r²SCAN+rVV10 predicts that a neutral Ni vacancy in Ca2PtNiN (calcium platinum nickel nitride) (P4/mmm) (30-atom cell, chemical potentials of the pure elements) (remark: doubtful) has a defect formation enthalpy ΔH<sub>f</sub> of 1.65 eV.

rVV10 predicts that a neutral Cl vacancy defect (v<sub>Cl</sub>) in trigonal InSbCl<sub>6</sub> (P312, no. 149) (24-atom cell, from the pure elements) has a defect formation enthalpy ΔH<sub>f</sub> of 2.64 eV.

hybrid DFT (HSE06) predicts that a neutral Ti vacancy defect (v<sub>Ti</sub>) (next to 1 Al, 8 Ru and 5 Ti) in monoclinic intermetallic Ti<sub>5</sub>Ru<sub>8</sub>Al<sub>3</sub> (P2/m, no. 10) (32-atom cell, from the pure elements) (remark: doubtful: it includes the strain energy of another functional's geometry) has a defect formation enthalpy ΔH<sub>f</sub> of 6.15 eV.

hybrid DFT (HSE06) gives a neutral Si vacancy defect (v<sub>Si</sub>) (site 2 of 3) in tetragonal calcium nickel zinc silicide Ca<sub>2</sub>Ni<sub>3</sub>ZnSi<sub>4</sub> (P-4m2, no. 115) (30-atom cell, from the pure elements) (remark: doubtful: it includes the strain energy of another functional's geometry) a defect formation enthalpy ΔH<sub>f</sub> of 1.99 eV.

r²SCAN-L gives a neutral Te-on-Cd antisite in CdZn3Se2Te2 (R3m) (32-atom cell, from the pure elements) (remark: doubtful: it includes the strain energy of another functional's geometry) a defect formation enthalpy ΔH<sub>f</sub> of 2.83 eV.

DFT (LDA) gives a neutral Se vacancy defect (v<sub>Se</sub>) (site 2 of 5) in monoclinic Pb<sub>7</sub>SSe<sub>5</sub>Te (Cm, no. 8) (42-atom cell, from the pure elements) (remark: doubtful: it includes the strain energy of another functional's geometry) a defect formation enthalpy ΔH<sub>f</sub> of 2.45 eV.

SOGGA predicts that a neutral P-on-Ga antisite (P<sub>Ga</sub>) in orthorhombic GaAl<sub>3</sub>P<sub>2</sub>As<sub>2</sub> (Amm2, no. 38) (32-atom cell, from the pure elements) (remark: doubtful: it includes the strain energy of another functional's geometry) has a defect formation enthalpy ΔH<sub>f</sub> of 2.38 eV.

PET-OMat-S (machine-learned potential) predicts that a neutral C-on-N antisite (site 1 of 3) in Ta2V2CN3 (P3m1) (32-atom cell, from the pure elements) has a defect formation enthalpy ΔH<sub>f</sub> of 1.72 eV.

hybrid DFT (HSE06) gives a neutral Y vacancy defect (v<sub>Y</sub>) in hexagonal Mg<sub>3</sub>Y<sub>3</sub>CuZnAl (P-6, no. 174) (27-atom cell, from the pure elements) (remark: doubtful: it includes the strain energy of another functional's geometry) a defect formation enthalpy ΔH<sub>f</sub> of 2.73 eV.

DFT-PBEsol predicts that a neutral Pt vacancy defect (v<sub>Pt</sub>) (next to 7 Cu, 2 Ge and 3 Pt) in triclinic platinum copper germanide Pt<sub>4</sub>Cu<sub>5</sub>Ge (P-1, no. 2) (30-atom cell, from the pure elements) has a defect formation enthalpy ΔH<sub>f</sub> of 1.45 eV.

DFT (r2SCAN) gives a neutral As vacancy defect (v<sub>As</sub>) (site 6 of 8) in rhombohedral gallium aluminum arsenide GaAl<sub>3</sub>As<sub>4</sub> (R3m, no. 160) (48-atom cell, from the pure elements) a defect formation enthalpy ΔH<sub>f</sub> of 4.55 eV.

PET-OMat-S (machine-learned potential) gives a neutral Fe-on-Pt antisite (Fe<sub>Pt</sub>) (next to 4 Fe, 4 Ni and 4 Pt) in tetragonal intermetallic Fe<sub>2</sub>Pt<sub>3</sub>Ni<sub>3</sub> (I4<sub>1</sub>22, no. 98) (32-atom cell, from the pure elements) a defect formation enthalpy ΔH<sub>f</sub> of 0.23 eV.